{"compound": "SrCaCdSb2", "space_group": "Cmc21", "method": "HSE", "mean atomic volume [A^3/atom]": 31.6}
{"compound": "AlRhV2O8", "space_group": "Cm", "method": "r²SCAN", "density ρ [g/cm³]": 4.43, "cohesion energy [eV atom⁻¹]": 5.74}
{"compound": "Bi2TeI", "space_group": "R-3m", "method": "rev-vdW-DF2", "density ρ [g/cm³]": 7.41, "energy above the lowest-energy combination of other phases [meV atom⁻¹]": 7, "DOS(EF) [per eV per atom]": 0.02}
{"compound": "Y2CoCH2", "space_group": "Immm", "method": "r²SCAN", "density ρ [g/cm³]": 5.18, "energy above the lowest-energy combination of other phases [meV atom⁻¹]": -36, "cohesion energy [eV atom⁻¹]": 4.83, "DOS(EF) [per eV per atom]": 0.16}
{"compound": "Ba3Ca2Au2Te2", "space_group": "R-3m", "method": "GGA-PBEsol", "mean atomic volume [A^3/atom]": 36.9}
{"compound": "tetragonal HgO", "method": "r2SCAN+rVV10", "enthalpy of formation [eV atom⁻¹]": -0.32, "measured": "HgO (Pnma): formation enthalpy -21.5 kcal/mol (calorimetry)"}
{"compound": "LiSbTe2", "space_group": "R-3m", "system": "temperature: 600, doping: 19", "method": "scattering in proportion to the density of states in r2SCAN", "Seebeck coefficient at 600 K and an electron concentration of 10¹⁹ cm⁻³ (scattering rate proportional to the DOS) [μV/K]": -365, "Seebeck coefficient at 600 K and a hole concentration of 10¹⁹ cm⁻³ (scattering rate proportional to the DOS) [μV/K]": 380}
{"compound": "LiNbS2", "space_group": "R3m", "method": "r2SCAN+rVV10", "mh* along the heaviest direction [m_0]": 0.69, "energy separation to the next band at the valence band maximum [eV]": 2.76, "minimum energy separation to the next conduction band for states near the CBM [eV]": 0.72, "minimum same-k energy spacing between the topmost valence band and the next near the valence band maximum [eV]": 2.67}